Calculations on Fe substituting for Ni (site 1 of 5) in MoMnNi14 [P4/mmm] (1 in 28) with BEEF-vdW yield a DOS within ~0.4 eV of EF of 1.258 states/eV per atom, a spin polarization P close to the Fermi level of -29.49 %, a cell spin magnetic moment of 19.49 μ_B and a maximum site-projected spin moment of 3.362 μ_B. With r²SCAN+SOC, we obtain for V substituting for Nb (site 1 of 4) in Ta2Nb4As3P3 [Cm] (1 in 12) a DOS within ~0.4 eV of EF of 0.240 states/eV per atom. Calculations on a neutral Ag-on-Mg antisite in MgAu5Ag2 [C2/m] (32-atom cell) with r²SCAN yield a DOS within ~0.4 eV of EF of 0.276 states/eV per atom. With GGA-PBEsol, we obtain for a neutral C_Si center (site 2 of 6) in SnSi₆C [P3m1, #156] (32 atoms per supercell) (remark: doubtful: the k-mesh, or the interpolation on it, may be too coarse) a DOS within ~0.4 eV of EF of 0.205 states/eV per atom. Calculations on CoPtSi [P4/nmm, #129] with HSE06 yield a DOS within ~0.4 eV of EF of 0.388 states/eV per atom. Calculations on As substituting for P (5-fold site) in La2Ir2Pt2P3 [I-4m2] (1 in 12) with HSE06 yield a DOS within ~0.4 eV of EF of 0.243 states/eV per atom. With rev-vdW-DF2+SOC, we obtain for D03 Fe₃Ga a DOS within ~0.4 eV of EF of 1.011 states/eV per atom, a maximum site-projected spin moment of 2.399 μ_B and a maximum on-site orbital magnetic moment (absolute value) of 0.081 μ_B. Measurements on it find an ordered moment of 1.5 μB (for Fe, 298 K, site A). Calculations on a Cd_Al center in MgAg₆Al [P4/mmm, #123] (1/4 substitution) with r²SCAN+rVV10 yield a DOS within ~0.4 eV of EF of 0.272 states/eV per atom. Calculations on Sc₄BiS₃ [Pmmm, #47] with vdW-DF-cx yield a DOS within ~0.4 eV of EF of 0.536 states/eV per atom. With r²SCAN, we obtain for Lu substituting for Sc in Sc2PdAu [P4/mmm] (1 in 16) a DOS within ~0.4 eV of EF of 0.679 states/eV per atom. With LDA, we obtain for a Ni_Cu center in infinite-layer CaCuO₂ (1/8 substitution) (remark: doubtful) a DOS within ~0.4 eV of EF of 0.384 states/eV per atom. With HSE06, we obtain for a neutral Ir vacancy (site 1 of 2) in ZrTaIr6 [P4/mmm] (32-atom cell) a DOS within ~0.4 eV of EF of 0.443 states/eV per atom. Calculations on an Y_Ti center in L12 TiIr₃ (1/8 substitution) with r²SCAN yield a DOS within ~0.4 eV of EF of 0.751 states/eV per atom. With HSE06, we obtain for a neutral v_Te center (site 4 of 5) in Mo₃VS₃Te₅ [P1, #1] (24 atoms per supercell) (remark: doubtful: the average over energy may be far from the value at the Fermi level itself, and can even change the other way) a DOS within ~0.4 eV of EF of 0.097 states/eV per atom. With LDA, we obtain for CoTeS₂ [R-3m, #166] a DOS within ~0.4 eV of EF of 0.532 states/eV per atom. With optB88-vdW, we obtain for a Ga_Ir center in IrAl₃ [P6₃/mmc, #194] (doped with 25% gallium) (remark: doubtful: it relaxed to a cell whose proportions differ from the given one's by over 8%) a DOS within ~0.4 eV of EF of 0.212 states/eV per atom.